DFT results

the Ag47SbS24 (120) surface in Amm2 was studied in DFT (r2SCAN), where its surface energy equals 0.3 J/m^2.
ReIrSi2 in Fm-3m was studied in DFT (r2SCAN), where its theoretical E_g equals 0.0 eV.
Within DFT (PBEsol), FeNb2O3 in P4/mmm is found to have a cell volume per atom of 12 Å³ per atom.
Within the study of adsorption in HSE06 (starting from r²SCAN's structures), the MnGa3O6 (001) surface in P-1 (slab: large) is found to have a HSE06 adsorption energy of OH of 1.47 eV.